First-principles data

1. tetragonal (P42/nmc) HfO2 with Si on 3.12% of the cation sites and Ti on 3.12% of the cation sites, stress-free, one quasi-random Hf30SiTiO64 cell: DFT-LDA (remark: the same calculation in r2SCAN+rVV10 missed its lab check; the tetragonal cell is distorted, and is tetragonal only on average) energy difference from the polar Pca2_1 phase, E − E(Pca2_1) 15.3 meV per formula unit
2. Hf0.5Zr0.5O2 in the monoclinic P21/c phase, Y substituting on 12.5% of cation sites and F on 6.25% of anion sites, stress-free, Hf14Zr14Y4O60F4 SQS supercell, one configuration: DFT (PBEsol) (remark: not checked against measurements) energy difference from the polar Pca2_1 phase, E − E(Pca2_1) -47.4 meV per formula unit
3. Al-V co-doped m-HfO2 (P21/c), 3.12 cat% Al and 3.12 cat% V, stress-free, Hf30AlVO64 SQS supercell, one configuration: HSE06 on r²SCAN+rVV10 geometries (remark: not checked against measurements) energy difference from the polar Pca2_1 phase, E − E(Pca2_1) -69.5 meV per formula unit
4. monoclinic (P21/c) HfO2 with Mg on 3.12% of the cation sites and Mo on 3.12% of the cation sites, stress-free, one quasi-random Hf30MgMoO64 cell: r²SCAN+rVV10 (remark: not checked against measurements) energy difference from the polar Pca2_1 phase, E − E(Pca2_1) -42.5 meV per formula unit
5. Sc-doped tetragonal (P42/nmc) Hf0.75Zr0.25O2 with Sc on 6.25% of cation sites and compensating vacancies on 1.56% of O sites, stress-free, Hf23Zr7Sc2O63 SQS supercell, one configuration: DFT (PBEsol) (remark: the same calculation in r2SCAN+rVV10 missed its lab check) energy difference from the polar Pca2_1 phase, E − E(Pca2_1) 42.8 meV per formula unit
6. Gd-doped tetragonal (P42/nmc) Hf0.75Zr0.25O2 with Gd on 12.5% of cation sites and compensating vacancies on 3.12% of O sites, stress-free, Hf21Zr7Gd4O62 SQS supercell, one configuration: r²SCAN+rVV10 (remark: this method missed its lab check; nearer to cubic than to tetragonal) energy difference from the polar Pca2_1 phase, E − E(Pca2_1) -4.6 meV per formula unit
7. Sc-P co-doped m-Hf0.5Zr0.5O2 (P21/c), 6.25 cat% Sc and 6.25 cat% P, stress-free, Hf14Zr14Sc2P2O64 SQS supercell, one configuration: r²SCAN+rVV10 (remark: not checked against measurements) energy difference from the polar Pca2_1 phase, E − E(Pca2_1) -46.8 meV per formula unit
8. Tm-doped tetragonal (P42/nmc) Hf0.5Zr0.5O2 with Tm on 12.5% of cation sites and compensating vacancies on 3.12% of O sites, stress-free, Hf14Zr14Tm4O62 SQS supercell, one configuration: r2SCAN meta-GGA (remark: the same calculation in r2SCAN+rVV10 missed its lab check) energy difference from the polar Pca2_1 phase, E − E(Pca2_1) -7.1 meV per formula unit
9. calcium and tantalum co-doped tetragonal-phase HfO2 (P42/nmc), at 3.12% and 6.25% of cation sites, respectively, stress-free, Hf29Ta2CaO64 SQS supercell, one configuration: HSE06 on r²SCAN+rVV10 geometries (remark: the same calculation in r2SCAN+rVV10 missed its lab check; the tetragonal cell is distorted, and is tetragonal only on average) energy difference from the polar Pca2_1 phase, E − E(Pca2_1) 50.6 meV per formula unit
10. Hf0.5Zr0.5O2 in the orthorhombic Pbcn structure with 6.25% Y and 3.12% W substitution on the cation sublattice, stress-free, Zr15Hf14Y2WO64 SQS supercell, one configuration: r2SCAN meta-GGA (remark: not checked against measurements) energy difference from the polar Pca2_1 phase, E − E(Pca2_1) 41.4 meV per formula unit
11. Pr-doped tetragonal (P42/nmc) HfO2 with Pr on 6.25% of cation sites and compensating vacancies on 1.56% of O sites, stress-free, Hf30Pr2O63 SQS supercell, one configuration: DFT-LDA (remark: the same calculation in r2SCAN+rVV10 missed its lab check; the tetragonal cell is distorted, and is tetragonal only on average) energy difference from the polar Pca2_1 phase, E − E(Pca2_1) 23.1 meV per formula unit
12. antipolar orthorhombic (Pbca) ZrO2 with Sc on 6.25% of the cation sites and V on 6.25% of the cation sites, stress-free, one quasi-random Zr28Sc2V2O64 cell: r2SCAN meta-GGA (remark: not checked against measurements) energy difference from the polar Pca2_1 phase, E − E(Pca2_1) 14.6 meV per formula unit